{"compound": "amorphous Al2O3 with 7.2 F per nm²", "system": "Cl atom (bonded to Al, and to Al of the surface) of intact adsorbed AlCl3, coverage 0.90 per nm²", "method": "PBEsol ΔSCF on r2SCAN+rVV10 geometries", "remark": "not checked against measurements; one small patch, and a learned potential made the glass; the surface is metastable, as it has a lower form; a bond of the surface opens", "core-level Cl 2p3/2 binding-energy shift (relative to Cl bonded to Al in gaseous AlCl3) [eV]": -0.35}
{"compound": "the gas-phase dissociative ionization e⁻ + THF → C4H7O (SMILES [CH]1CCCO1) + H⁺ + 2 e⁻", "system": "parent molecule: tetrahydrofuran", "method": "r2SCAN-D4//ωB97X-D3(BJ)", "thermochemical threshold energy at 0 K [eV]": 17.31}
{"compound": "amorphous Hf2Si2O5N2", "system": "reaction Si-O + HF → Si-F + H-O of one molecule with one Si-O bond, lowest found in a search over such bonds", "method": "r2SCAN on r2SCAN+rVV10 geometries", "remark": "barely checked against measurements; a learned potential made the glass; probably about 0.2 eV too low, to judge by coupled cluster on molecules; the search is unsure in glasses with a metal; the molecule may have easier ways to react; the attacked bond doesn't fully break", "transition-state energy (relative to the free gas and the empty glass) [eV]": -0.33}
{"compound": "zincblende GaAs", "space_group": "#216", "system": "Al substitutional on Ga (Al_Ga), uncharged", "method": "r²SCAN", "distance from Al to As (the 4 nearest As) [Å]": 2.45, "stretching force constant between Al and As (the 4 nearest As) [eV/Å²]": 6.1}
{"compound": "the Σ3 (77-5)/(-1 -1 11)[1-10] asymmetric tilt grain boundary in fcc Au", "method": "r²SCAN", "remark": "not checked against measurements", "work of separation to the crystal's plain, relaxed faces [J/m²]": 1.68, "work of cleaving the perfect crystal on the boundary's planes [J/m²]": 1.96}
{"compound": "H-terminated Si(001)-(2×1) except at the reaction site", "system": "reaction GeCl4(g) → GeCl3* + Cl* (dissociative adsorption) at the two atoms of one dimer (bare Ge and bare Ge), 2.36 nm² supercell", "method": "HSE06-D3(BJ)//r2SCAN+rVV10 with a ωB97M-V cluster correction", "remark": "r2SCAN+rVV10 missed its lab check on barriers", "activation barrier (from the adsorbed state) [eV]": 0.29, "transition-state energy (relative to the separated reactants) [eV]": -0.28, "reverse barrier [eV]": 2.46, "overall barrier (largest rise from any state to a later one) [eV]": 0.29}
{"compound": "zircon-type ZrSiO4", "system": "H-H pair (H_i–H_i), global-minimum configuration found for each charge state", "method": "HSE06", "remark": "the pair may not be bound; not checked against measurements", "change in formation energy at a hydrostatic volume change of -1.5% (charge +2, Fermi level at the valence band top) [meV]": 84, "change in formation energy at a hydrostatic volume change of +1.5% (charge +2, Fermi level at the valence band top) [meV]": -85, "change in formation energy at -2% biaxial strain in the (001) plane (charge +2, Fermi level at the valence band top) [meV]": 133, "change in formation energy at +2% biaxial strain in the (001) plane (charge +2, Fermi level at the valence band top) [meV]": -107, "change in formation energy at -1% strain under uniaxial stress along [100] in the most favourable orientation (charge +2, Fermi level at the valence band top) [meV]": 24, "change in formation energy at +1% strain under uniaxial stress along [100] in the most favourable orientation (charge +2, Fermi level at the valence band top) [meV]": -36}
{"compound": "single Ca atom on unsupported monolayer hexagonal BN with a six-atom ring hole passivated by 6 H, one per rim atom", "system": "in its adsorbed configuration", "method": "r2SCAN+rVV10", "Bader charge of Ca [e]": 0.24, "Hirshfeld moment of Ca [μB]": 0.00, "net spin moment [μB]": 0, "shortest Ca-N distance [Å]": 2.76}
{"compound": "V_O defect in the interface region of SiO2 on GaN(1-100)", "system": "0.7 Å into the amorphous SiO2 from interface 2, at a site bonded to 1 Ga + 1 Si, Fermi level at the VBM of GaN, against O2 molecules", "method": "r²SCAN", "remark": "one site in one model; not converged with the cell's size; not checked against measurements", "formation energy (charge +2) [eV]": 2.53, "formation energy (charge +1) [eV]": 3.77}
{"compound": "reaction MoH2Cp2* → MoH2(Cp)* + (Cp)* on Mo(110) precovered with 4.6 NH per nm²", "system": "supercell area of 1.75 nm²", "method": "harmonic transition-state theory on r2SCAN+rVV10//rev-vdW-DF2", "remark": "the same calculation in rev-vdW-DF2 missed its lab check on clean surfaces' barriers; may be too fast, as any rise to the separated fragments isn't counted", "log10 of the forward rate constant in s⁻¹ (200 °C)": 9.6, "log10 of the forward rate constant in s⁻¹ (300 °C)": 10.2, "log10 of the forward rate constant in s⁻¹ (400 °C)": 10.6, "log10 of the reaction probability per collision from the gas (300 °C, if the layer doesn't block it)": 0.0}
{"compound": "the gas-phase ion-pair formation e⁻ + GaH3(NHMe2) → GaH2(NHMe2)⁺ + H⁻ + e⁻", "method": "PBE0-D3(BJ)//ωB97X-D3(BJ)", "remark": "not checked against measurements", "thermochemical threshold energy at 0 K [eV]": 8.23}
{"compound": "surface reaction AlF2_ads → AlF_ads + F_ads on IrAl(110), Al/Ir termination", "method": "harmonic transition-state theory on rev-vdW-DF2", "remark": "this method missed its lab check on barriers", "log10 of the forward rate constant in s⁻¹ (200 °C)": 2.7, "log10 of the forward rate constant in s⁻¹ (300 °C)": 4.6, "log10 of the forward rate constant in s⁻¹ (400 °C)": 5.9, "log10 of the backward rate constant in s⁻¹ (300 °C, per site at unit coverages)": 11.2}
{"compound": "(Ca, Zr)-codoped w-Al0.75Sc0.25N with Ca on 2.08% and Zr on 2.08% of cation sites", "system": "σ = 0, single SQS configuration, Al34Sc12ZrCaN48", "method": "r2SCAN+rVV10", "longitudinal sound speed along c at open circuit [km/s]": 9.16}
{"compound": "gas-phase dissociation SiH2(SMe)⁺ → SiH2 + SMe⁺", "method": "ωB97M-V//ωB97X-D3(BJ)", "remark": "not checked against measurements", "dissociation energy at 0 K [eV]": 4.94}
{"compound": "Al3Sc", "space_group": "Pm-3m", "system": "randomly placed interstitial N atoms, 2.9 per 100 lattice sites", "method": "GGA-PBEsol", "typical distance from N to the nearest N [Å]": 5.51, "typical distance from N to the nearest Sc [Å]": 2.16, "typical distance from N to the nearest Al [Å]": 2.01, "typical distance from Sc to the nearest Sc [Å]": 4.06, "typical distance from Sc to the nearest Al [Å]": 2.86, "typical distance from Al to the nearest Al [Å]": 2.86}
{"compound": "Cu", "space_group": "#225", "system": "under uniaxial tension along [210], all other stress components relaxed", "method": "GGA-PBEsol", "remark": "not checked against measurements", "engineering tensile strain at the peak stress [%]": 7.5}
{"compound": "reaction Ru(EtCp)(dmpd)* + O* → Ru(EtCp)* + CH3C(CH2)CHC(CH3)CH2O* on Ru(0001)", "system": "dmpd: 2,4-dimethylpentadienyl", "method": "r2SCAN+rVV10//rev-vdW-DF2", "remark": "the same calculation in rev-vdW-DF2 missed its lab check; an adsorbed state has a lower form, perhaps behind a barrier; the path may rise further; a lower path, on which other bonds change too, may exist; only an estimate, as no saddle converged", "activation barrier from the separately adsorbed reactants [eV]": 1.46}
{"compound": "gas-phase elimination of atomic oxygen from COF2⁺ yielding CF2⁺", "method": "ωB97M-V//ωB97X-D3(BJ)", "remark": "not checked against measurements", "dissociation energy at 0 K [eV]": 5.32}
{"compound": "beta-Si3N4", "system": "H-O pair (H_i–O_i), charge +1, atom: Si with 4 N at 1.69 to 1.89 Å, 2.4 Å from the defect", "method": "HSE06 ΔSCF on r2SCAN geometries", "remark": "such values missed their lab check; the frozen core may make Si's shifts 10 to 20% too large", "core-level Si 2p binding-energy shift (relative to the perfect crystal) [eV]": 1.07}
{"compound": "an interstitial H2 molecule in amorphous In-Ga oxide (In:Ga = 2:1)", "system": "mean over sites beside voids", "method": "HSE06 (relaxed in HSE06) + transition-state theory with r2SCAN prefactors", "remark": "a learned potential made the glass; not checked against measurements", "log10 of the lowest-barrier hop's rate per second (charge 0, from H2 to one H on metal and a hydroxyl, at 100 °C)": 3.8, "log10 of the lowest-barrier hop's rate per second (charge 0, from H2 to one H on metal and a hydroxyl, at 250 °C)": 6.3, "log10 of the lowest-barrier hop's rate per second (charge 0, from H2 to one H on metal and a hydroxyl, at 400 °C)": 7.6}
{"compound": "HMe-amd adsorbed on Al/Rh-terminated RhAl(110)", "system": "HMe-amd: N,N'-dimethylacetamidine", "method": "detailed balance with unit sticking on rev-vdW-DF2", "remark": "this method missed its lab check on binding energies", "log10 of the desorption rate constant in s⁻¹ (200 °C)": 5.9, "log10 of the desorption rate constant in s⁻¹ (300 °C)": 8.3, "log10 of the desorption rate constant in s⁻¹ (400 °C)": 10.0}
{"compound": "gaseous GaMe3", "system": "name: trimethylgallium (TMGa)", "method": "ωB97M-V//ωB97X-D3(BJ)", "remark": "the ion is at best metastable", "root-mean-square radius of the extra electron's orbital in the relaxed anion [Å]": 2.4}
{"compound": "Rh(CH3NC(CH3)NCH2)(CO)2 adsorbed on Rh(111) precovered with 23.5 B per nm²", "system": "supercell area of 1.57 nm²", "method": "RPBE//rev-vdW-DF2", "remark": "the same calculation in rev-vdW-DF2 missed its lab check on clean surfaces; the surface itself rearranges; the layer rearranges into a lower form than its reference; an adsorbed state may be short-lived; the search may have missed a lower arrangement of the layer", "formation energy (against Rh(s), CH4(g), NH3(g), H2O(g) and H2(g)) [eV]": 8.60}
{"compound": "amorphous In-Zn oxide (In:Zn = 1:1)", "system": "36 Zn atoms, defect-free, quenched sample 3", "method": "r²SCAN", "remark": "not checked against measurements; a learned potential made the glass", "standard deviation over atoms of the initial-state Zn 1s shift [eV]": 0.32, "lowest initial-state Zn 1s binding-energy shift (relative to their mean) [eV]": -0.65, "highest initial-state Zn 1s binding-energy shift (relative to their mean) [eV]": 0.85}